Simulation summary

Task: estimate the RPBE result for a single Cu adatom on Cu(111) with Ru in a quarter of its top layer (remark: the same calculation in r2SCAN+rVV10 missed its lab check on metal adatoms; the slab's magnetism may be an artefact; the added element's arrangement is assumed).
Answer: adsorption energy relative to the free atom (negative = bound) -2.446 eV

Task: estimate the PBEsol result for an individual Ru atom on the (211) surface of W (remark: the same calculation in r2SCAN+rVV10 missed its lab check on metal adatoms).
Answer: adsorption energy relative to the free atom (negative = bound) -7.720 eV

Q: What does r2SCAN+rVV10 give for Mo(110) with a single Mo adatom (remark: this method missed its lab check on metal adatoms)?
A: The adsorption energy relative to the free atom (negative = bound) is -4.819 eV.

Q: What does r2SCAN+rVV10 give for an individual Ni atom on the (0001) surface of Ru (remark: this method missed its lab check on metal adatoms)?
A: The adsorption energy relative to the free atom (negative = bound) is -4.045 eV.

Q: What does PBEsol give for an individual Pt atom on the (110) surface of Ta (remark: the same calculation in r2SCAN+rVV10 missed its lab check on metal adatoms)?
A: The adsorption energy relative to the free atom (negative = bound) is -7.696 eV.